Simulation summary

Task: estimate the B2GP-PLYP-D3(BJ)//ωB97X-D3(BJ) result for the gas-phase ion-pair formation e⁻ + SnH2(iPr) → SnH2⁻ + iPr⁺ + e⁻ (remark: not checked against measurements).
Answer: thermochemical threshold Eth(0 K) 7.62 eV

Q: What does ωB97M-V//r2SCAN+rVV10 give for the reaction O-H* + RuO4 → O-RuO3(OH)* at a full inhibitor layer of CF3COOH (bound by CF3COOH + OH* → C2O2F3* + H2O; 3.4 per nm²), less one molecule per cell, on amorphous SiO₂ surface with an OH density of 4.1 nm⁻² (slab cell with a surface area of 1.45 nm²) (remark: not checked against measurements; its electronic state is in doubt; one patch of a glass that a learned potential made; the slab has a lower form)?
A: The adsorbed-product state energy with respect to the isolated reactants is 0.73 eV.

Q: What does transition-state theory on r2SCAN+rVV10 give for the reaction [C2H3N3]* + Ru(tmm)(CO)3 → [C2H3N3]Ru(tmm)(CO)2* + CO (Ru(tmm)(CO)3 = tricarbonyl(trimethylenemethane)ruthenium) at a full inhibitor layer of 1,2,4-triazole (bound by triazole → C2H3N3*; 3.8 per nm²), less one molecule per cell, on bare Ru(0001) (1.57 nm² cell, gas at 10 Pa) (remark: not checked against measurements; from a constrained structure, not a true saddle; other bonds change too; the rate leaves out the wait in a deeper state, so may be far too fast; the top may be a constrained point on the way into the layer; with estimated vibrations)?
A: The log10 of the net rate per site in s⁻¹ at 150 °C, ignoring competing reactions is 4.2, the log10 of the net rate per site in s⁻¹ at 250 °C, ignoring competing reactions is 4.2 and the log10 of the net rate per site in s⁻¹ at 350 °C, ignoring competing reactions is 4.1.

Task: estimate the HSE06 result for a Cu atom occupying a Ge lattice site (CuGe) in rutile germanium dioxide (P4₂/mnm, No. 136) (charge -1, spin 1, about D2h symmetry).
Answer: combined contribution of all copper atoms to the net spin magnetisation 1.14 electrons, combined contribution of all germanium atoms to the net spin magnetisation 0.01 electrons and combined contribution of all oxygen atoms to the net spin magnetisation 0.85 electrons